1. Mg2Cd [Fm-3m], on the lattice of Mg2Sn: DFT (LDA) mean density of states in a window of roughly ±0.2 eV centred on EF 0.474 states/eV per atom, ⟨vF⟩ 9.773 10⁵ m/s
2. monoclinic ordered SnSi1.5Ge0.5C2 [Cm], +3% biaxial strain in the (001) plane, other dimensions held: DFT-PBEsol (remark: doubtful: the k-mesh, or the interpolation on it, may be too coarse) mean density of states in a window of roughly ±0.2 eV centred on EF 0.107 states/eV per atom
3. CoRu2Si6 [P-3m1]: DFT-PBEsol mean density of states in a window of roughly ±0.2 eV centred on EF 0.419 states/eV per atom
4. tetragonal PbNaKN2 [P-4m2], +1.5% uniaxial strain along [110]: WC (remark: doubtful) mean density of states in a window of roughly ±0.2 eV centred on EF 0.186 states/eV per atom